First-principles data

- Co5Al4Ge in P4/mmm, -0.5% [001] uniaxial strain: PBEsol magnetic moment per atom 0.12 μB per atom
- Li5Pt in P-62m: TPSS E_form -0.23 eV atom⁻¹
- LiScTe2 in R-3m: PBEsol cell volume per atom 24.9 Å^3/atom
- TaRh2Al in P4/mmm, using the WRh2Al cell parameters: OFR2 calculated band-gap energy 0.00 eV
- Mg2CdHg4S7 in R3m: HSE06 calculated band-gap energy 1.10 eV
- BaSrS2O6 in R-3, using the BaSrSe2O6 cell parameters: HSE06 calculated smallest direct gap 5.932 eV
- VRh2 in Cmcm: r²SCAN calculated band-gap energy 0.00 eV
- infinite-layer SrCuO2, +1.6% (001) biaxial strain: LDA lowest optical phonon frequency at Γ (imaginary shown as negative) 150.2 cm-1